* Sn2Co4YGe4 (I-42m), (100) face, t_film = 9.8 Å: HSE12s work function 4.47 eV
* Cr2Rh2C, (10-11) film, about 9 Å thick (on the ordered crystal's own axes): r2SCAN (remark: doubtful) work function 4.53 eV
* Pd (R-3m), (0001) surface, 20.4 Å film: HSEsol work function 5.48 eV [experiment: Pd (Fm-3m): work function 4.98 eV (average value)]
* Li2HgHF6 (C2/m), (100) surface, 8.4 Å film: PBEsol work function 7.71 eV
* Ga3PtLa (I4mm), (100) face, t_film = 4.3 Å: PBEsol work function 4.19 eV
* Ag3RuSc4 (P4/mmm), (110) face, t_film = 11.5 Å: SOGGA work function 3.67 eV
* Pt3Nb (Pmmn), (100) face, t_film = 9.1 Å: HSE06 work function 5.00 eV
* Sc4Co2Au (R-3m), (0001) surface, 14.2 Å film: PBEsol work function 2.75 eV
* Co4PdAl5 (P4/mmm), (110) surface, 7.9 Å film: HISS work function 4.73 eV
* lithium monoarsenide (LiAs) (P2_1/c), (010) face, t_film = 10.5 Å: EV93 work function 3.92 eV
* PtPS (P213), (001) surface, 5.8 Å film: r2SCAN+D3(BJ) work function 4.96 eV
* Zr5YN6 (C2/m), (010) face, t_film = 14.6 Å: r2SCAN work function 2.59 eV
* Sc3NiAl3Si2, (10-10) film, about 11 Å thick (on the ordered crystal's own axes), with Mg for the outermost Sc: HSE06 work function 3.89 eV
* Ga3ZnCo4 (R-3m), (11-20) face, t_film = 4.0 Å: HSE06 (remark: doubtful: the cells may be in different spin or electronic states, so their differences needn't come from the stated change) work function 4.36 eV
* PdSr3Ba (Cmc2_1), (110) face, t_film = 22.2 Å: r2SCAN work function 2.25 eV
* Au4BaAs2 (C2/m), (100) face, t_film = 8.0 Å: r2SCAN work function 4.49 eV